Calculated properties

DFT-LDA predicts that a neutral missing Cd atom (V_Cd) in CdZn2O3 (space group Cmc21, orthorhombic) (24-site supercell, all Δμ = 0 relative to the elemental phases) (remark: doubtful: it includes the strain energy of another functional's geometry) has an E_form of 5.31 eV.